Computed values

The (100) surface of TiW2 in Fmmm (7.8 Å film) was studied in PET-MAD-S 1.6 (machine-learned potential), where its surface formation energy equals 3.44 J/m^2.
Within GGA-PBEsol, the InGaAlP₃(112̄0) surface in P3m1 (4.0 Å slab) (remark: doubtful: it includes the strain energy of another functional's geometry) is found to have a surface formation energy of 0.69 J/m^2.
The (100) surface of W3Ge2Si4 in C2/m (5.9 Å film) was studied in MACE-MPA-0 (machine-learned potential), where its surface formation energy equals 1.95 J/m^2.
the baddeleyite-type HfO₂(001) surface (7.9 Å slab) was studied in GGA-PBE (remark: doubtful: the cells may differ in a second way, such as a distortion that only some of them made, so their differences needn't come from the stated change), where its surface formation energy equals 1.28 J/m^2.
Within GGA-PBEsol, the alpha-Rh₂O₃(0001) surface (4.6 Å slab) is found to have a surface formation energy of 1.39 J/m^2.
Within GGA-PBE, the WMoC(112̄0) surface in R3m (7.5 Å slab) is found to have a surface formation energy of 3.25 J/m^2.
the CsI₃(001) surface in Pnma (10.1 Å slab) was studied in GGA-PBE (remark: doubtful: it includes the strain energy of another functional's geometry), where its surface formation energy equals 0.06 J/m^2.
Within PET-MAD-S 1.6 (machine-learned potential), the (110) surface of AlScGaN3 in I4mm (4.3 Å film) is found to have a surface formation energy of 1.19 J/m^2.
The (101) surface of RbInTe2 in I4/mcm (8.5 Å film) was studied in r2SCAN meta-GGA, where its surface formation energy equals 0.32 J/m^2.
Within GGA-PBE, the NbW(010) surface in Cmmm (6.8 Å slab) (remark: doubtful: it includes the strain energy of another functional's geometry) is found to have a surface formation energy of 2.72 J/m^2.
the Ca₃S₂Se(112̄0) surface in P6̄m2 (10.0 Å slab) was studied in GGA-PBEsol, where its surface formation energy equals 0.85 J/m^2.
the AuSn₂(111) surface in Fm3̄m (11.6 Å slab) was studied in SevenNet-0 (machine-learned potential), where its surface formation energy equals 0.26 J/m^2.